DFT results

La5Cu4Zn (P4/mmm) | PET-OMat-S (machine-learned potential) | single-crystal elastic constant C44: 21.19 GPa | Poisson's ratio (Hill): 0.331 | longitudinal acoustic velocity (polycrystalline average): 3.365 km/s | polycrystalline transverse sound velocity: 1.692 km/s | Debye temperature from elastic constants: 193.4 K
MgSc2Pd4Sn (R-3m) | PET-MAD-S 1.6 (machine-learned potential) | single-crystal elastic constant C44: 26.73 GPa | Poisson's ratio (Hill): 0.366 | longitudinal acoustic velocity (polycrystalline average): 4.344 km/s | polycrystalline transverse sound velocity: 1.999 km/s | Debye temperature from elastic constants: 259.9 K